DFT results

ωB97X-D3(BJ) predicts that the gas-phase oxidative addition RhH(CO)3 + H2S → RhH2(SH)(CO)3 (remark: the path may end in a higher isomer of the product) has a separation in the product of the sulfur and hydrogen atoms whose bond was cleaved of 4.02 Å, a Mayer bond order (MBO) of the cleaved S–H bond in the product of 0.07, a product Rh-S bond length (bond formed by the reaction) of 2.44 Å, a product Mayer bond order for the newly created Rh–S bond of 0.89, a product Rh-H bond length (bond formed by the reaction) of 1.58 Å and a product Mayer bond order for the newly created Rh–H bond of 0.84.